Q: What does DFT (r2SCAN) give for Mg2RhGa3 (P63/mmc)?
A: The shear modulus is 43.7 GPa, the Young's modulus is 114 GPa, the Poisson ratio is 0.31, the density is 6.10 g/cm³, the hydrostatic bulk modulus is 98.7 GPa and the universal anisotropy index is 0.13.

Q: What does r²SCAN+rVV10 give for Ba2PdAuSb2 (P-6m2)?
A: The shear modulus is 27.3 GPa, the Young's modulus is 70.6 GPa, the Poisson ratio is 0.29, the density is 7.52 g/cm³, the hydrostatic bulk modulus is 53.4 GPa and the universal anisotropy index is 0.28.

Q: What does DFT (r2SCAN) give for Ru2VSi (Fm-3m)?
A: The shear modulus is 149 GPa, the Young's modulus is 379 GPa, the Poisson ratio is 0.27, the density is 9.11 g/cm³, the hydrostatic bulk modulus is 274 GPa and the universal anisotropy index is 0.01.

Q: What does DFT (r2SCAN) give for LaTiGe (P4/nmm)?
A: The shear modulus is 40.2 GPa, the Young's modulus is 99.7 GPa, the Poisson ratio is 0.24, the density is 6.02 g/cm³, the hydrostatic bulk modulus is 63.0 GPa and the universal anisotropy index is 0.36.